Relaxed structures from a DFT study of interstitial H in amorphous In-Ti oxide (In:Ti = 5:1)

They can include metastable forms and reference structures, such as a clean host or a free molecule. Learned potentials proposed many of the starting structures, and made any amorphous part.

A periodic cell (HIn50O95Ti10, charge -1), relaxed in r2SCAN:
156
Lattice="12.5482 0 0 0 12.5482 0 0 0 12.5482" pbc="T T T"
Ti 9.481 0.973 0.044
O 1.637 1.305 0.019
O 7.363 1.339 0.169
In 1.953 8.552 0.213
In 2.752 12.086 0.176
O 11.419 1.42 0.345
In 8.336 8.853 0.286
O 11.03 4.886 0.377
Ti 0.432 5.411 0.385
O 9.021 6.825 0.401
O 11.868 10.908 0.539
O 1.918 6.429 0.554
O 11.753 7.445 0.629
Ti 5.345 9.44 0.567
O 7.025 10.543 0.691
In 5.901 12.455 0.731
O 9.404 2.891 0.912
O 3.973 8.12 0.863
O 4.105 0.969 1.066
In 7.171 5.824 1.115
O 4.354 10.835 1.128
O 6.599 7.997 1.344
O 5.015 5.694 1.532
O 9.323 0.178 1.684
In 11.436 9.33 1.827
In 11.286 3.135 1.881
O 3.287 3.418 1.937
In 12.17 12.483 1.895
In 10.307 6.266 1.954
O 9.323 9.5 2.042
In 7.88 2.082 2.116
O 1.104 8.992 2.11
O 1.709 12.095 2.099
O 0.296 4.578 2.156
O 7.027 3.979 2.436
In 8.175 11.17 2.636
O 6.743 0.323 2.679
In 4.007 7.233 2.812
In 5.023 3.989 2.93
In 3.267 1.11 2.965
O 8.278 6.303 2.952
O 11.484 1.459 3.177
In 2.266 10.438 3.243
O 10.304 4.502 3.344
O 2.227 6.336 3.311
O 11.158 7.698 3.277
In 1.962 4.258 3.48
O 6.683 10.009 3.531
O 11.765 10.913 3.453
In 7.132 7.996 3.55
O 3.806 9.133 3.585
O 1.734 2.18 3.794
In 0.707 7.572 3.791
O 4.995 2.084 4.061
O 3.623 11.905 4.116
O 8.386 2.29 4.229
In 8.277 4.629 4.301
O 5.387 6.926 4.397
O 3.897 4.547 4.624
In 6.714 0.921 4.719
In 10.102 1.044 4.702
O 8.573 12.036 4.656
In 5.086 10.308 4.84
O 1.071 9.392 4.87
In 11.403 4.58 5.176
In 10.247 7.593 5.2
Ti 12.29 10.85 5.233
O 8.226 7.993 5.284
O 0.955 12.248 5.255
O 12.264 6.552 5.373
O 0.935 4.13 5.466
In 0.753 1.901 5.584
O 6.703 4.733 5.613
O 11.162 2.548 5.795
O 9.715 5.631 5.912
Ti 4.513 6.127 5.949
In 4.415 2.909 5.969
H 6.11 9.318 6.013
O 10.854 9.442 5.955
O 10.933 12.078 6.037
O 5.605 12.224 6.008
O 2.799 6.843 6.08
In 2.962 12.128 6.152
O 3.586 10.206 6.306
In 9.157 10.853 6.361
O 2.804 1.683 6.52
O 6.32 2.093 6.701
In 2.144 8.868 6.742
In 1.128 5.72 6.904
In 6.979 8.048 7.072
O 4.467 4.574 7.219
O 0.374 10.499 7.244
O 5.107 7.122 7.34
In 7.153 4.012 7.487
O 7.989 12.272 7.504
Ti 6.348 0.386 7.644
O 8.534 9.316 7.56
O 0.409 1.607 7.682
O 0.639 7.649 7.711
In 11.021 2.776 8.044
O 9.155 3.752 7.969
O 11.908 4.779 7.963
In 11.616 9.063 8.069
O 2.187 12.167 8.131
In 11.953 12.238 8.077
In 9.853 5.736 8.185
O 7.684 6.304 8.348
O 10.349 0.919 8.508
Ti 2.317 1.42 8.577
O 5.201 11.891 8.742
O 4.053 2.121 8.75
O 2.127 5.445 8.838
O 2.773 9.063 8.8
O 6.073 9.231 8.827
O 10.397 7.628 9.005
O 10.506 10.675 8.974
In 4.237 4.404 9.303
O 6.752 1.242 9.406
O 6.403 4.133 9.421
In 4.499 8.071 9.495
In 8.749 0.294 9.587
In 8.855 9.197 9.562
In 1.317 7.483 9.704
In 1.872 10.805 9.738
O 1.6 2.515 9.854
In 0.614 4.404 9.908
Ti 6.005 10.664 9.997
Ti 4.73 0.815 10.146
O 0.208 9.318 10.056
O 7.76 10.963 10.124
Ti 7.268 6.071 10.224
O 0.14 12.209 10.159
O 11.501 3.103 10.253
O 9.419 5.542 10.344
O 3.001 0.259 10.353
O 5.327 6.353 10.361
O 7.692 7.746 10.758
O 8.93 2.133 10.901
O 0.002 6.219 10.864
In 6.904 2.783 11.04
O 2.93 7.599 10.983
In 11.364 10.735 11.057
In 0.148 1.555 11.17
O 3.57 4.424 11.262
In 10.62 7.076 11.327
O 5.266 9.385 11.297
O 5.403 12.018 11.274
O 4.924 2.161 11.373
O 9.938 9.136 11.434
O 9.828 12.25 11.368
In 9.891 3.88 11.472
O 7.268 4.814 11.809
O 2.141 10.378 11.784
O 1.007 3.967 12.076
In 3.949 6.191 12.227
In 3.077 2.798 12.468

A periodic cell (HIn50O95Ti10, charge -1), relaxed in HSE06:
156
Lattice="12.5482 0 0 0 12.5482 0 0 0 12.5482" pbc="T T T"
Ti 9.487 0.973 0.048
O 7.378 1.34 0.165
In 1.983 8.573 0.232
In 2.759 12.083 0.217
O 11.436 1.403 0.339
In 8.345 8.854 0.304
O 11.034 4.879 0.386
Ti 0.428 5.405 0.381
O 9 6.824 0.406
O 11.852 10.891 0.54
O 1.89 6.45 0.553
O 11.706 7.437 0.646
Ti 5.359 9.44 0.566
O 7.026 10.535 0.688
In 5.916 12.458 0.707
O 9.422 2.87 0.915
O 3.982 8.12 0.864
O 4.115 0.947 1.097
In 7.147 5.836 1.108
O 4.381 10.829 1.112
O 6.599 8.008 1.348
O 4.999 5.701 1.527
O 9.322 0.156 1.65
In 11.434 9.316 1.831
In 11.287 3.129 1.885
O 3.301 3.412 1.936
In 12.151 12.456 1.899
In 10.288 6.27 1.952
O 9.335 9.52 2.03
In 7.878 2.088 2.101
O 0.313 4.542 2.136
O 1.102 8.99 2.112
O 1.696 12.087 2.105
O 7.013 3.973 2.423
In 8.171 11.165 2.64
O 6.759 0.326 2.662
In 3.984 7.246 2.816
In 5.023 3.998 2.934
O 8.252 6.298 2.946
In 3.287 1.109 2.993
O 11.472 1.444 3.154
O 10.31 4.515 3.342
O 2.212 6.342 3.319
O 11.15 7.686 3.286
In 2.241 10.439 3.268
In 1.966 4.257 3.475
O 11.77 10.895 3.464
In 7.098 7.979 3.582
O 3.801 9.154 3.575
O 6.698 9.998 3.556
O 1.774 2.188 3.834
In 0.696 7.578 3.805
O 5.008 2.082 4.069
O 8.399 2.282 4.204
O 3.592 11.912 4.152
In 8.282 4.632 4.286
O 5.36 6.894 4.374
O 3.897 4.527 4.618
O 8.599 12.041 4.642
In 6.734 0.931 4.694
In 10.117 1.046 4.695
In 5.076 10.324 4.843
O 1.068 9.394 4.879
In 11.402 4.587 5.176
In 10.238 7.593 5.204
Ti 12.263 10.843 5.246
O 8.214 7.945 5.294
O 0.907 12.254 5.251
O 12.263 6.558 5.38
O 0.926 4.146 5.466
In 0.77 1.924 5.608
O 6.74 4.688 5.615
O 11.172 2.552 5.781
O 9.734 5.633 5.915
In 4.409 2.894 5.97
Ti 4.492 6.117 5.952
H 6.059 9.25 5.973
O 10.831 9.44 5.957
O 10.924 12.076 6.037
O 5.716 12.189 5.981
O 2.792 6.843 6.101
In 2.855 12.098 6.167
O 3.567 10.217 6.304
In 9.152 10.877 6.364
O 2.827 1.648 6.548
O 6.308 2.081 6.706
In 2.159 8.855 6.756
In 1.113 5.729 6.915
In 6.977 8.05 7.075
O 4.427 4.568 7.204
O 0.345 10.501 7.219
O 5.137 7.09 7.289
In 7.179 3.985 7.484
O 8.026 12.313 7.511
Ti 6.372 0.373 7.61
O 8.481 9.365 7.558
O 0.409 1.607 7.677
O 0.647 7.662 7.724
In 11.035 2.769 8.039
O 9.174 3.75 7.967
O 11.906 4.773 7.974
In 11.623 9.065 8.073
O 2.118 12.161 8.144
In 11.974 12.244 8.084
In 9.851 5.731 8.192
O 7.697 6.306 8.353
O 10.377 0.919 8.535
Ti 2.345 1.412 8.617
O 5.239 11.915 8.727
O 4.055 2.146 8.776
O 2.104 5.46 8.85
O 2.77 9.067 8.818
O 6.022 9.249 8.823
O 10.385 7.634 8.972
O 10.519 10.657 8.984
In 4.251 4.432 9.294
O 6.762 1.253 9.403
O 6.407 4.139 9.4
In 8.864 9.197 9.545
In 8.75 0.323 9.589
In 4.488 8.109 9.563
In 1.306 7.487 9.718
O 1.583 2.515 9.83
In 1.863 10.807 9.755
In 0.61 4.409 9.91
Ti 6.016 10.676 9.985
Ti 4.769 0.837 10.128
O 0.215 9.327 10.062
O 7.756 10.961 10.095
Ti 7.257 6.082 10.21
O 0.133 12.203 10.178
O 3.037 0.292 10.281
O 11.52 3.097 10.262
O 5.311 6.359 10.327
O 9.429 5.541 10.355
O 7.687 7.737 10.725
O 8.929 2.16 10.911
O 12.532 6.228 10.867
In 6.914 2.807 11.032
O 2.916 7.603 11.001
In 11.345 10.739 11.059
In 0.16 1.547 11.17
O 3.604 4.414 11.264
In 10.603 7.075 11.338
O 5.287 9.399 11.304
O 5.4 12.021 11.253
O 4.956 2.146 11.388
O 9.922 9.124 11.424
O 9.815 12.266 11.36
In 9.927 3.876 11.462
O 7.23 4.843 11.797
O 2.161 10.396 11.793
O 1.024 3.998 12.064
In 3.913 6.178 12.239
O 1.69 1.305 12.516
In 3.122 2.79 12.472
